Computed values

formula	symmetry	theory	result
Y4BiAs3	P63/mmc, hexagonal	r2SCAN+rVV10	avg. Bader vol. (Y) 16.0 Å3; avg. Bader vol. (Bi) 41.9 Å3; avg. Bader vol. (As) 34.1 Å3
AuI3	P-1, triclinic	r2SCAN+rVV10	avg. Bader vol. (Au) 23.1 Å3; avg. Bader vol. (I) 42.3 Å3
KEuCr2O8	C2/m	r2SCAN	avg. Bader vol. (K) 20.9 Å3; avg. Bader vol. (Eu) 15.7 Å3; avg. Bader vol. (Cr) 7.3 Å3; avg. Bader vol. (O) 18.6 Å3
CaYIn2	P4/mmm, tetragonal	r2SCAN	avg. Bader vol. (Ca) 15.3 Å3; avg. Bader vol. (Y) 18.7 Å3; avg. Bader vol. (In) 37.6 Å3